Computed values

Ca2Ta2O7 (calcium pyrotantalate) (space group #12) by r²SCAN+D3(BJ) (remark: doubtful: it includes the strain energy of another functional's geometry) => formation energy -3.3 eV per atom
CuIrNb2 (space group #123) by PBEsol => formation energy -0.2 eV per atom
CdZr2 (space group #194) by MACE-MPA-0 (machine-learned potential) => formation energy 0.0 eV per atom
AlZn2Hg3 (space group #65) by SOGGA (remark: doubtful: it relaxed to a cell whose proportions differ from the given one's by over 8%) => formation energy 0.1 eV per atom